DFT results

C38H22 (space group P21/c) by PBEsol+D3 → hole mass (harmonic mean over directions) 3.220 m_e
tetragonal Co1 Fe1 Pd6 (space group P4/mmm), P = 7.5 GPa by HSE06 → net magnetic moment 1.0 μB per atom